Formula  Method  Remark  Result
amorphous 66.7SiO2·30B2O3·3.3Al2O3  r²SCAN+rVV10  a learned potential made the glass; the cells have voids; this method failed its lab check; its conductivities tend to be low  κ_AF at 600 K 0.953 W/(m K)
64HfO2–36ZrO2 glass (mol%)  r²SCAN+rVV10  a learned potential made the glass; this method failed its lab check; its conductivities tend to be low  κ_AF at 100 K 0.430 W/(m K); κ_AF at 150 K 0.603 W/(m K); κ_AF at 200 K 0.733 W/(m K); κ_AF at 250 K 0.826 W/(m K); κ_AF at 400 K 0.976 W/(m K); κ_AF at 500 K 1.02 W/(m K)
amorphous 76.5SnO2·16.7In2O3·6.8Al2O3  r²SCAN+rVV10  a learned potential made the glass; this method failed its lab check; its conductivities tend to be low  κ_AF at 100 K 0.430 W/(m K); κ_AF at 150 K 0.574 W/(m K); κ_AF at 200 K 0.677 W/(m K); κ_AF at 250 K 0.749 W/(m K); κ_AF at 400 K 0.864 W/(m K); κ_AF at 500 K 0.900 W/(m K)
amorphous Si64Al36 oxide  r²SCAN+rVV10  a learned potential made the glass; this method failed its lab check; its conductivities tend to be low  κ_AF at 100 K 0.438 W/(m K); κ_AF at 150 K 0.622 W/(m K); κ_AF at 200 K 0.753 W/(m K); κ_AF at 250 K 0.848 W/(m K); κ_AF at 400 K 1.02 W/(m K); κ_AF at 500 K 1.08 W/(m K)
amorphous 75.3HfO2·12.4Al2O3·12.4TiO2  r²SCAN+rVV10  a learned potential made the glass; this method failed its lab check; its conductivities tend to be low  κ_AF at 100 K 0.384 W/(m K); κ_AF at 150 K 0.554 W/(m K); κ_AF at 200 K 0.690 W/(m K); κ_AF at 250 K 0.793 W/(m K); κ_AF at 400 K 0.965 W/(m K); κ_AF at 500 K 1.02 W/(m K)
amorphous Si0.51Sr0.3Zr0.19O1.258N0.295  r²SCAN+rVV10  a learned potential made the glass; this method failed its lab check; its conductivities tend to be low  κ_AF at 600 K 0.762 W/(m K)
amorphous Ge49Te11Se40  r²SCAN+rVV10  a learned potential made the glass; this method failed its lab check; its conductivities tend to be low  κ_AF at 100 K 0.172 W/(m K); κ_AF at 150 K 0.184 W/(m K); κ_AF at 200 K 0.189 W/(m K); κ_AF at 250 K 0.192 W/(m K); κ_AF at 400 K 0.195 W/(m K); κ_AF at 500 K 0.195 W/(m K)
amorphous 56.5SiO2·30.5CaO·13Al2O3  r²SCAN+rVV10  a learned potential made the glass; this method failed its lab check; its conductivities tend to be low  κ_AF at 600 K 1.04 W/(m K)
amorphous Ge25Sb25Te50 (at.%)  r²SCAN+rVV10  a learned potential made the glass; this method failed its lab check; its conductivities tend to be low  κ_AF at 100 K 0.151 W/(m K); κ_AF at 150 K 0.157 W/(m K); κ_AF at 200 K 0.159 W/(m K); κ_AF at 250 K 0.160 W/(m K); κ_AF at 400 K 0.161 W/(m K); κ_AF at 500 K 0.162 W/(m K)
amorphous Si95Ba5 oxynitride with 19% N  r²SCAN+rVV10  a learned potential made the glass; this method failed its lab check; its conductivities tend to be low  κ_AF at 100 K 0.388 W/(m K); κ_AF at 150 K 0.563 W/(m K); κ_AF at 200 K 0.688 W/(m K); κ_AF at 250 K 0.781 W/(m K); κ_AF at 400 K 0.948 W/(m K); κ_AF at 500 K 1.01 W/(m K)
amorphous Si46B15C11N28 (at.%, 2.865 g/cm3)  r²SCAN+rVV10  a learned potential made the glass; this method failed its lab check; its conductivities tend to be low  κ_AF at 100 K 0.480 W/(m K); κ_AF at 150 K 0.748 W/(m K); κ_AF at 200 K 0.939 W/(m K); κ_AF at 250 K 1.07 W/(m K); κ_AF at 400 K 1.28 W/(m K); κ_AF at 500 K 1.34 W/(m K)
amorphous 81SnO2·12.5In2O3·6.5Al2O3  r²SCAN+rVV10  a learned potential made the glass; this method failed its lab check; its conductivities tend to be low  κ_AF at 100 K 0.421 W/(m K); κ_AF at 150 K 0.565 W/(m K); κ_AF at 200 K 0.667 W/(m K); κ_AF at 250 K 0.740 W/(m K); κ_AF at 400 K 0.856 W/(m K); κ_AF at 500 K 0.891 W/(m K)
amorphous 67SiO2·13.6Al2O3·19.3BaO  r²SCAN+rVV10  a learned potential made the glass; this method failed its lab check; its conductivities tend to be low  κ_AF at 100 K 0.381 W/(m K); κ_AF at 150 K 0.524 W/(m K); κ_AF at 200 K 0.625 W/(m K); κ_AF at 250 K 0.697 W/(m K); κ_AF at 400 K 0.826 W/(m K); κ_AF at 500 K 0.872 W/(m K)
amorphous 68.1Al2O3·31.9SiO2  r²SCAN+rVV10  a learned potential made the glass; this method failed its lab check; its conductivities tend to be low  κ_AF at 100 K 0.517 W/(m K); κ_AF at 150 K 0.813 W/(m K); κ_AF at 200 K 1.04 W/(m K); κ_AF at 250 K 1.21 W/(m K); κ_AF at 400 K 1.50 W/(m K); κ_AF at 500 K 1.59 W/(m K)
amorphous (SiO2)0.61(ZrO2)0.39  r²SCAN+rVV10  a learned potential made the glass; this method failed its lab check; its conductivities tend to be low  κ_AF at 100 K 0.402 W/(m K); κ_AF at 150 K 0.539 W/(m K); κ_AF at 200 K 0.631 W/(m K); κ_AF at 250 K 0.698 W/(m K); κ_AF at 400 K 0.817 W/(m K); κ_AF at 500 K 0.860 W/(m K)
amorphous 74.6HfO2·13Al2O3·12.4MgO  r²SCAN+rVV10  a learned potential made the glass; this method failed its lab check; its conductivities tend to be low  κ_AF at 100 K 0.393 W/(m K); κ_AF at 150 K 0.563 W/(m K); κ_AF at 200 K 0.698 W/(m K); κ_AF at 250 K 0.798 W/(m K); κ_AF at 400 K 0.964 W/(m K); κ_AF at 500 K 1.02 W/(m K)